DFT results

| Formula | Space group | System | Functional | Remark | Result |
|---|---|---|---|---|---|
| Hf2ZrSe6 | P-31m | sheet, 3 layers | PBE+D3(BJ) | - | cleavage energy 0.5 J/m² |
| CdH2 | Fm-3m | - | r2SCAN meta-GGA | - | energy of formation 0.5 eV per atom |
| NaAlAsI | Fmmm | (110) surface plane, 5.9 Å film | DFT (PBE) | - | calculated smallest direct gap 0.781 eV |
| phase III KNO3 | - | (11-20) surface plane, 8.3 Å film | r2SCAN meta-GGA | - | ionization potential 6.4 eV |
| NiO | R-3m | neutral F interstitial defect, 28-atom cell, Ni-rich | PW91 | doubtful: it includes the strain energy of another functional's geometry | defect formation energy 2.3 eV |
| Ca2P | R-3m | (11-20) surface, 14.6 Å film | r2SCAN meta-GGA | doubtful: it includes the strain energy of another functional's geometry | surface energy 0.7 J/m² |
| PbSnSSe | R3m | - | PET-OMat-S (machine-learned potential) | - | elastic constant C44 14.08 GPa; Poisson's ratio (Hill average) 0.327; longitudinal speed of sound in a polycrystal 2.946 km/s; transverse speed of sound in a polycrystal 1.495 km/s; elastic Debye temperature 165.3 K |
| ZrTi4N5 | C2/m | - | r2SCAN meta-GGA | - | density of states within about 0.4 eV of the Fermi level 0.409 states/eV per atom |